With transition-state theory on r2SCAN+rVV10, we obtain for the etch step (*Ge)(*Si)SiCl2 + Cl(g) → (*Si)SiCl3 + *Ge• (Cl• breaking the Si-Ge back bond, from the Si side; once the site has reacted with 1 Cl2; Ge in place of one of the site's Si neighbours) on mono-Cl-terminated Si(100)-(2×1) (one Cl bonded to each dimer atom) (cell area 1.18 nm²) (remark: this method missed its lab check on barriers; includes the strain of a crowded layer; semilocal DFT tends to lower or remove radicals' barriers) a log10 of the rate coefficient in s⁻¹ for crossing the activation barrier from the adsorbed state, 25 °C of 10.7, a log10 of the rate coefficient in s⁻¹ for crossing the activation barrier from the adsorbed state, 250 °C of 11.3 and a log10 of the rate coefficient in s⁻¹ for crossing the activation barrier from the adsorbed state, 600 °C of 11.6. With transition-state theory on RPBE//r2SCAN+rVV10, we obtain for the etch step (*O)Si(OH)3 + H2O(g) + H2O(g) → *OH + H2O(g) + Si(OH)4(g) (H2O breaking the last Si-O back bond, with a second H2O as the proton's relay; once the site has reacted with 1 H2O) on low-quartz SiO₂ (0001) surface covered with geminal silanols at 9.7 OH groups per nm² (in-plane cell area of 1.44 nm²) (remark: r2SCAN+rVV10 missed its lab check on barriers; a higher saddle may lie on the way; the products lie above the transition state) a log₁₀[k(25 °C)/s⁻¹] for reaction from the adsorbed complex of -34.3, a log₁₀[k(250 °C)/s⁻¹] for reaction from the adsorbed complex of -14.8 and a log₁₀[k(600 °C)/s⁻¹] for reaction from the adsorbed complex of -4.5. Calculations on the reaction GeH4(g) → GeH3* + H* (dissociative adsorption; GeH3 goes to the Ge atom and H to the Si atom) at the two atoms of one dimer (bare Si and bare Ge) on otherwise H-covered Si(001) with a (2×1) reconstruction (surface supercell of 2.36 nm²) with transition-state theory on ωB97M-V//r2SCAN+rVV10 with a CCSD(T) cluster correction (remark: r2SCAN+rVV10 missed its lab check on barriers) yield a lg(k/s⁻¹), adsorbed state → TS, at 800 °C of 10.0. Calculations on the reaction MoF6 → MoF5* + F* (dissociative adsorption) on bare Al(111) facet (surface supercell of 1.10 nm²) with transition-state theory on r2SCAN+rVV10 (remark: this method missed its lab check on barriers; a barrierless path may exist) yield a lg(k/s⁻¹), adsorbed state → TS, at 100 °C of 10.3, a lg(k/s⁻¹), adsorbed state → TS, at 200 °C of 10.9, a lg(k/s⁻¹), adsorbed state → TS, at 300 °C of 11.2 and a lg(k/s⁻¹), adsorbed state → TS, at 400 °C of 11.5. With transition-state theory on ωB97M-V//r2SCAN+rVV10, we obtain for the reaction O-H* + HfCl4 → O-HfCl3* + HCl (first ligand exchange) on amorphous InGaZnO4 with 6.9 OH per nm² (1.16 nm² cell) (remark: r2SCAN+rVV10 missed its lab check on barriers; a more strongly bound state lies off this path; one patch of a glass that a learned potential made; the products lie above the transition state) a lg(k/s⁻¹), adsorbed state → TS, at 100 °C of -3.8, a lg(k/s⁻¹), adsorbed state → TS, at 200 °C of -0.3, a lg(k/s⁻¹), adsorbed state → TS, at 300 °C of 2.0 and a lg(k/s⁻¹), adsorbed state → TS, at 400 °C of 3.6. With transition-state theory on r2SCAN+rVV10, we obtain for the etch step *TiF3 + *F → TiF4(g) (the Ti is an adatom, and takes F from the terrace) on Ti(0001) with 3.4 F per nm² on its terrace (1.19 nm² cell) (remark: not checked against measurements; a higher saddle may lie on the way; r2SCAN+rVV10's magnetism here may be an artefact; the products lie above the transition state) a log10 of the rate coefficient for barrier crossing in s⁻¹ at 25 °C of 3.9, a log10 of the rate coefficient for barrier crossing in s⁻¹ at 250 °C of 7.9 and a log10 of the rate coefficient for barrier crossing in s⁻¹ at 600 °C of 10.0. Calculations on the reaction H* + H* → H2(g) (recombinative desorption) at the two atoms of one dimer (Si-H and Si-H) on fully strained Si₀.₇₅Ge₀.₂₅(001)-(2×1) on the Si lattice, H-covered, in-plane strain −1.0% (surface supercell of 2.36 nm²) with transition-state theory on HSE06-D3(BJ)//r2SCAN+rVV10 (remark: r2SCAN+rVV10 missed its lab check on barriers; one random arrangement of the alloy) yield a log10 of the rate coefficient for crossing the barrier, in s⁻¹, at 400 °C of -5.8, a log10 of the rate coefficient for crossing the barrier, in s⁻¹, at 600 °C of -1.4, a log10 of the rate coefficient for crossing the barrier, in s⁻¹, at 800 °C of 1.4 and a log10 of the rate coefficient for crossing the barrier, in s⁻¹, at 1000 °C of 3.3. With transition-state theory on r2SCAN+rVV10, we obtain for the reaction H* + H* → H2(g) (recombinative desorption) at the two atoms of one dimer (Ge-H and Ge-H) on H-passivated Ge(001)-(2×1) with +1.5% biaxial in-plane strain (surface supercell of 2.64 nm²) (remark: this method missed its lab check on barriers) a log10 of the rate coefficient for crossing the barrier, in s⁻¹, at 300 °C of -4.0, a log10 of the rate coefficient for crossing the barrier, in s⁻¹, at 400 °C of -1.3 and a log10 of the rate coefficient for crossing the barrier, in s⁻¹, at 500 °C of 0.6. With transition-state theory on ωB97M-V//r2SCAN+rVV10, we obtain for the reaction O-H* + SiH2(NEt2)2 → O-SiH2(NEt2)* + HNEt2 (first ligand exchange) on monoclinic HfO₂(1̄11) with hydroxyl coverages of 2.3 OH/nm² (terminal) and 2.3 OH/nm² (bridging) (surface supercell of 1.31 nm²) (remark: r2SCAN+rVV10 missed its lab check on barriers; a barrierless path may exist; a higher saddle may lie on the way; a lower path may exist; the products lie above the transition state; the reference surface relaxed to a lower form) a lg(k/s⁻¹), adsorbed state → TS, at 100 °C of 9.4, a lg(k/s⁻¹), adsorbed state → TS, at 200 °C of 10.0, a lg(k/s⁻¹), adsorbed state → TS, at 300 °C of 10.4 and a lg(k/s⁻¹), adsorbed state → TS, at 400 °C of 10.7. With transition-state theory on r2SCAN+rVV10, we obtain for the reaction C (second layer) + Si (top layer) → C (top layer) + Si (second layer) (direct exchange between the top two layers; the two bonded atoms swap places directly, with no adatom or vacancy to help) on clean Si(001)-(2×1) under −3.0% biaxial strain (surface supercell of 2.22 nm²) (remark: not checked against measurements; a bare dimer is flat rather than buckled in some state) a log10 of the rate coefficient for crossing the barrier, in s⁻¹, at 400 °C of -6.8, a log10 of the rate coefficient for crossing the barrier, in s⁻¹, at 600 °C of -2.2, a log10 of the rate coefficient for crossing the barrier, in s⁻¹, at 800 °C of 0.7 and a log10 of the rate coefficient for crossing the barrier, in s⁻¹, at 1000 °C of 2.7. With transition-state theory on ωB97M-V//r2SCAN+rVV10, we obtain for the etch step *AlF3 + *O + HF(g) + HF(g) → *AlF3-F + *O-H + HF(g) (HF splitting its H-F bond over AlF3 and O, with a second HF as the proton's relay) on fluorinated α-Al2O3(0001), with 15.3 bridging F per nm² (1.37 nm² cell) (remark: not checked against measurements; a lower path may exist; a surface atom is also pulled from its site) a log10 of the rate coefficient in s⁻¹ for crossing the activation barrier from the adsorbed state, 25 °C of -51.6, a log10 of the rate coefficient in s⁻¹ for crossing the activation barrier from the adsorbed state, 250 °C of -25.1 and a log10 of the rate coefficient in s⁻¹ for crossing the activation barrier from the adsorbed state, 600 °C of -11.1. With transition-state theory on RPBE//r2SCAN+rVV10, we obtain for the reaction Mg (adatom) + Ga (top layer) → Mg (top layer) + Ga (adatom) (an adatom's exchange into the top layer) on bare GaAs(110) surface (surface supercell of 1.35 nm²) (remark: not checked against measurements) a log10 of the rate coefficient for crossing the barrier, in s⁻¹, at 400 °C of 5.8, a log10 of the rate coefficient for crossing the barrier, in s⁻¹, at 550 °C of 7.1 and a log10 of the rate coefficient for crossing the barrier, in s⁻¹, at 700 °C of 8.1.